the gas-phase dissociation ZrOCl → ZrCl + O by r²SCAN-D4//ωB97X-D3(BJ) (remark: not checked against measurements; a ground state's spin is unsure) -> dissociation energy at 0 K 7.82 eV